crystal & space group & case & functional & remark & result \\
\hline
Sr2WO4 & Fmmm & - & AM05 & - & volume per atom 14.1 A^3/atom \\
cubic Cr4SnS8 & F-43m & - & DFT (PBEsol) & - & near-Fermi-level density of states (DOS, window half-width ≈ 0.4 eV) 0.318 states/eV per atom; spin polarization around the Fermi energy 66.40 %; arithmetic mean of the Voigt and Reuss shear moduli 23.69 GPa; modulus of elasticity (Hill average) 62.99 GPa; elastic tensor component C11 83.49 GPa; elastic tensor component C12 50.53 GPa \\
monoclinic La2BiO5 & C2 & - & B1WC & - & theoretical largest energy gap near the Fermi level 2.017 eV; theoretical occupied-unoccupied gap 2.017 eV \\
hexagonal LaGaBi2 & P6/mmm & Bi-site Te (next to 4 Bi and 4 La), substituted fraction x = 1/24 & r2SCAN meta-GGA & - & ΔE_sub -0.74 eV \\
orthorhombic CuAlSTe & I2_12_12_1 & S-site As, substituted fraction x = 1/8 & r2SCAN meta-GGA & - & ΔE_sub 1.73 eV \\
Cu3SbS4 & P-43m & Mg substituting for Cu, 1 in 12 & BEEF-vdW & doubtful: it includes the strain energy of another functional's geometry & ΔE_sub -2.02 eV \\
monoclinic ordered Sb2S0.5Se0.5Te2 & Cm & isolated sheet, 1L & rev-vdW-DF2 & - & formation energy from the elements -0.10 eV per atom \\
CaY3 & P63/mmc & - & HSE06 hybrid DFT & - & near-Fermi-level density of states (DOS, window half-width ≈ 0.4 eV) 1.591 states/eV per atom \\
ZrVRh6 & P4/mmm & neutral Zr-on-V antisite, 32-atom cell, from the pure elements & HSE06 hybrid DFT & doubtful: it includes the strain energy of another functional's geometry & formation energy E_f -1.52 eV \\
SrCuBiS3 & P21/m & (010) surface, 5.9 Å film & r2SCAN meta-GGA & - & mean distance to the closest neighbouring atom 2.495 angstrom; distance between the top and bottom atomic planes of the slab 4.540 angstrom; shortest interatomic distance 2.262 angstrom \\
(001) triclinic Mn2CuAs2O8 surface & P-1 & 6.2 Å slab & HSE06 hybrid DFT & - & E_vac − E_CBM 4.65 eV \\
(101) tetragonal YScAs surface & P4/nmm & 14.4 Å slab & PET-OMAD-S (machine-learned potential) & - & surface energy per unit area 1.34 J/m² \\